reaction Ru(EtCp)2(g) + 14 O2(g) → Ru(s) + 14 CO2(g) + 9 H2(g) by RPBE//rev-vdW-DF2 (remark: this method missed its lab check, putting depositions too far uphill) -> electronic reaction energy -53.83 eV, reaction free energy with each gas at 1 bar (200 °C) -59.40 eV, reaction free energy with each gas at 1 bar (300 °C) -60.30 eV, reaction free energy with each gas at 1 bar (400 °C) -61.24 eV
gaseous LaCl2, name: lanthanum dichloride by ωB97X-D3(BJ) -> harmonic wavenumber (mode 1 of 3 in ascending order) 64 cm-1, harmonic wavenumber (mode 2 of 3 in ascending order) 340 cm-1, harmonic wavenumber (mode 3 of 3 in ascending order) 348 cm-1
bcc Mo Σ3 (112)[11̄0] symmetric tilt grain boundary containing Pd solute, areal solute density 1/0.73 nm⁻² by PBEsol (remark: the same calculation in r2SCAN missed its lab check) -> segregation energy from a substitutional site in bulk Mo (negative if bound) (most stable site) -0.50 eV
•Si≡SiO2 dangling-bond center close to the interface between SiO₂ and (110)-oriented Si₀.₇₅Ge₀.₂₅ biaxially strained to Si, 1.4 Å into the amorphous SiO2 from interface 1, total charge 0, reaction: Si-H + H2O → Si-OH + H2 by r²SCAN + harmonic transition-state theory (remark: one path at one site in one model; only H's modes are counted; no tunnelling; not checked against measurements) -> kinetic isotope effect on the forward rate, hydrogen over deuterium (at 125 °C) 4.5, kinetic isotope effect on the forward rate, hydrogen over deuterium (at 400 °C) 2.6
amorphous SiO₂ with a surface OH density of 4.1 nm⁻², band of the antisymmetric Si-O stretch of O bonded to two Si (one mode per cell) at the reacting site after the step O-H* + Si(nPr)Cl3 → O-Si(nPr)Cl2* + HCl, slab model with a cell area of 1.5 nm² by PBEsol (remark: one small patch, and a learned potential made the glass; the product may have lower forms) -> mean length of the stretching bonds 1.622 Å
4H-CSi (P6₃mc), V_Si-V_Si, Si(k) and Si(k) sites, total magnetization 2 μ_B (q = 0) and 3 μ_B (q = -1) by HSE06 (remark: the same atoms are lower as another defect; the spin is unsure; may be a broken-symmetry spin state; from an extrapolated curve; such barriers missed their lab check, and real ones can be far lower) -> classical capture barrier from the configuration-coordinate curves (hole capture at charge -1) 1.07 eV
underdense amorphous InGaZnO₄ of density 5.24 g/cm³, O atom (bonded to 1 In and 2 Ga; 3.11 Å from the defect) (the higher in coupling of 2 such) at an O vacancy (charge 0; the missing O was bonded to 2 In and 1 Ga; nearest metals In at 2.4 Å, In at 2.5 Å, Ga at 3.1 Å, Ga at 3.4 Å and In at 3.5 Å) by r²SCAN (remark: such values missed their lab check; a learned potential made the glass) -> quadrupole coupling C_Q of ¹⁷O 5.53 MHz, field-gradient asymmetry η 0.37
amorphous multicomponent oxide with In, Ga and Zn cations in a mole ratio of 1:1:4, Ga atom (neighbours O at 1.81, 1.82, 1.84 and 1.89 Å; nearest metal Zn at 2.79 Å; 4.6 Å from the defect) at an O vacancy (charge +1; the missing O was bonded to 1 In, 1 Ga and 1 Zn; nearest metals Ga at 1.7 Å, In at 2.1 Å, Zn at 2.4 Å, In at 3.5 Å and In at 3.5 Å) by r²SCAN (remark: a learned potential made the glass; it may ionize in a larger cell; this form is never the stable one in HSE06) -> net s spin on the atom (in its PAW sphere) 0.005 electrons, net p spin on the atom (in its PAW sphere) 0.006 electrons, net d spin on the atom (in its PAW sphere) 0.002 electrons
diamond cubic Si, In_Si-Oᵢ, charge +1, Cs symmetry, local vibrational mode: the highest of 2, an asymmetric Si-O-Si stretch by r²SCAN (remark: the structure may be metastable in r2SCAN) -> share of the mode's kinetic energy (on the defect's O) 0.76, share of the mode's kinetic energy (on a Si 1.63 Å from the defect's O) 0.18, share of the mode's kinetic energy (on a Si 1.67 Å from the defect's O) 0.06, angle of the motion from a ⟨111⟩ direction (for the defect's O) 13 degrees
the reaction CCO* → CO* + C* on Ni(111) by RPBE//rev-vdW-DF2 -> activation barrier from the adsorbed reactant 1.12 eV
electron-induced heterolytic cleavage SnHCl → SnCl⁺ + H⁻ in the gas phase by CCSD(T)//ωB97X-D3(BJ) (remark: not checked against measurements) -> thermochemical threshold energy at 0 K 8.96 eV
the gas-phase dissociative ionization e⁻ + ZrCl2(OMe) → ZrCl(OMe) + Cl⁺ + 2 e⁻ by PBE0-D3(BJ)//ωB97X-D3(BJ) (remark: not checked against measurements; a ground state's spin is unsure) -> thermochemical threshold energy at 0 K 18.29 eV
N occupying the oxygen site in amorphous 1:4:1 In-Ga-Zn oxide, at the oxygen site bound to gallium at 1.83 and 1.87 Å and to indium at 2.25 Å before defect formation by HSE06 (relaxed in HSE06) (remark: a learned potential made the glass; not checked against measurements, and a related check on crystals missed; the RPA puts such levels lower in energy; one site in one model) -> transition level below conduction band (+1/-1) 1.26 eV
hydroxyl-covered monoclinic HfO₂(1̄11) with OH densities of 2.3 nm⁻² (terminal) and 2.3 nm⁻² (bridging), C atom (in C6H15HfN2; bonded to 3 H and N; one of 2 alike) of the adsorbed product of the step O-Hf(NEtMe)3* → O-Hf(NEtMe)(NMeCHMe)* + HNEtMe (earlier: Hf(NEtMe)4 binds at O-H and loses NEtMe as HNEtMe), adsorbed at an areal density of 0.76/nm² by HSE06 ΔSCF on r²SCAN+rVV10 geometries (remark: not checked against measurements; the product may have lower forms) -> core-level C 1s binding-energy shift (relative to C bonded to 3 H and N in gaseous Hf(NEtMe)4) -0.15 eV
the gas-phase dissociative electron attachment e⁻ + Ge(hmds) → Ge + hmds⁻, hmds: bis(trimethylsilyl)amido by B2GP-PLYP-D3(BJ)//ωB97X-D3(BJ) (remark: not checked against measurements; an atom's spin-orbit lowering may be too small) -> thermochemical threshold energy at 0 K 1.32 eV
NW (Pm3̄m), point defect Ti_W by RPBE on r²SCAN geometries (remark: not checked against measurements) -> solution energy (against bulk Ti and bulk W) -1.35 eV
O vacancy near the interface of SiO₂ on the (0001) and (000-1) faces of 4H-SiC, 4H-SiC(0001̄)/a-SiO₂, C face, interface 2, 3.8 Å into a-SiO₂, site coordinated by 2 Si by HISS (remark: one site in one model; the same calculation in HSE06 missed its lab check) -> effective correlation energy U (charge +1) -1.10 eV
hydrolysis of the Si–Ge bond in the SiGe cluster model SiH₂F-GeH₃ by H2O in aqueous solution, in neat water with 3 additional explicit waters, associative route by PBE0-D3(BJ)/SMD//B3LYP-D4 (remark: this method missed its lab check; ωB97M-V's barriers for Ge and SiGe are far above those from measured etch rates) -> Gibbs energy barrier at 25 °C (largest rise from the reactants or any minimum reached first) 70.5 kJ/mol, log10 of the Eyring rate per bond in s⁻¹ (25 °C, in pure water) 0.5
the reaction SiH3F* → SiH2F* + H* on Si-terminated C54-TiSi2(111) by optB88-vdW//rev-vdW-DF2 (remark: not checked against measurements) -> reaction energy (each species adsorbed separately) -0.25 eV
La interstitial in a-InGaZnO₄, Fermi level in the centre of the gap by r²SCAN (remark: not checked against measurements; a learned potential made the glass) -> most stable charge state 3 e
SiH2(NMe2)2 adsorbed on bare Ir(111), coverage 0.98 per nm², intact by r²SCAN+rVV10 (remark: at best metastable, as a reacted form is lower in r2SCAN+rVV10) -> net Bader charge on the adsorbate 0.26 e, work function change on adsorption -1.27 eV
beta-N₄Si₃ (P6₃/m), point defect Nᵢ, charge +2, spin 1/2, about Cs symmetry, nucleus: Si with 4 N at 1.67 to 1.74 Å, 1.74 Å from the atom with the most spin by HSE06 (remark: the isotropic part lacks core polarization) -> principal ²⁹Si hyperfine value (smallest in size) 3.50 MHz, principal ²⁹Si hyperfine value (middle in size) 5.55 MHz, principal ²⁹Si hyperfine value (largest in size) 6.54 MHz
gas-phase dissociative ionization e⁻ + phenol → Ph⁺ + OH + 2 e⁻ by B2GP-PLYP-D3(BJ)//ωB97X-D3(BJ) (remark: this method's mean absolute error is over its lab check's limit) -> thermochemical threshold energy at 0 K 12.87 eV
amorphous Ga2O3, O atom (bonded to 3 Ga at 1.80 to 1.96 Å), defect-free, quenched sample 2 by r²SCAN with semicore states (remark: such values missed their lab check; a learned potential made the glass) -> quadrupole coupling C_Q of ¹⁷O 5.01 MHz
H in place of one Ni atom 0.2 Å below the Al/Ni-terminated NiAl(110) surface, H sits at the side of the vacancy, whose formation is included by rev-vdW-DF2 -> height of H above the clean surface's top atoms 0.78 Å, displacement of H from the lattice site 1.97 Å, distance from H to the nearest Ni 1.59 Å, distance from H to the nearest Al 1.85 Å, Bader charge of H -0.50 e, largest displacement of a host atom 0.11 Å
surface-bound MoI₂ on (001)-oriented, Mo/N-terminated beta-phase Mo₂N by RPBE//rev-vdW-DF2 (remark: the same calculation in rev-vdW-DF2 missed its lab check; the program warned about an electronic state) -> formation energy (against Mo(s), HI(g) and H2(g)) -1.95 eV
AlTi (P4/mmm), interstitial P diffusion, along the fastest direction [001], p(P2) = 1 bar, assuming a dilute solution and no compound formation by RPBE + harmonic transition-state theory on rescaled r²SCAN geometries and vibrations (remark: not checked against measurements; run without spin, though r2SCAN would give the crystal moments) -> log10 of the permeability in atoms/(m s) (100 °C) -6.1, log10 of the permeability in atoms/(m s) (400 °C) 4.7, log10 of the permeability in atoms/(m s) (800 °C) 9.8
GaN (P63mc), Mg on Ga's site at the prismatic stacking fault on (11-20), with a shift of 1/2[1-101], charge -1 by r²SCAN (remark: not checked against measurements) -> segregation energy (on the site nearest the fault plane, negative if bound) -0.146 eV
amorphous oxide of In and Zn in the atomic ratio 1:1, nearest metal to an H on metal at an O vacancy holding one H (charge +1) by HSE06 on r²SCAN geometries (remark: such values missed their lab check, which had only other elements; a learned potential made the glass; some sites include a lasting rearrangement of the glass) -> size of the quadrupole coupling C_Q of ¹¹⁵In (mean over 6 sites where that is In) 226 MHz, size of the quadrupole coupling C_Q of ¹¹⁵In (lowest of 6 sites where that is In) 167 MHz, size of the quadrupole coupling C_Q of ¹¹⁵In (highest of 6 sites where that is In) 269 MHz, scatter (1σ) of the size of the quadrupole coupling C_Q of ¹¹⁵In (over 6 sites where that is In) 41 MHz
PtSc₂ (Pnma), r²SCAN geometry, b < a < c setting by r²SCAN + Boltzmann transport with a constant mean free path (remark: this method missed its lab check; the bands' parts of the mean Hall coefficient nearly cancel, so unequal scattering could change even its sign; so anisotropic that a polycrystal's value can lie far from the mean) -> apparent carrier density from the size of the mean Hall coefficient at 295 K 13.6 ×10²² cm⁻³, Hall mobility at 295 K per nm of mean free path 0.216 cm²/(V s)
interstitial O₂ molecule in amorphous In-Ga-Zn oxide (In:Ga:Zn = 10:1:1), for E_F at the CB minimum and a reservoir of O₂ gas, at the edge of a void where it settles at charge 0 as triplet O₂, one O having zero metal coordination and its partner attached to In at 2.43 Å by DD-PBE0 (remark: a learned potential made the glass; not checked against measurements, and a related check on crystals missed; without dispersion; one site in one model) -> formation energy (charge 0) 1.65 eV, formation energy (charge -1) 0.82 eV, formation energy (charge -2) 0.32 eV
protonolysis reaction WCl₅ + CH₃CH(CH₃)OH → W(CH₃CH(CH₃)O)Cl₄ + HCl in the gas phase by ωB97X-D3(BJ) -> reaction entropy at 298 K and 1 bar -20.0 J/(mol K), zero-point contribution to the reaction enthalpy -10.2 kJ/mol